First-principles data

Task: estimate the r²SCAN result for Rb4HfO4 (rubidium hafnium oxide) (P2_1/c, monoclinic).
Answer: elastic shear modulus 13 GPa and Young's modulus E 34 GPa

Q: What does HSE06 give for Mg4Ta2O9 (magnesium tantalum oxide) (P2_1/c, monoclinic)?
A: The calculated energy band gap is 5.7 eV.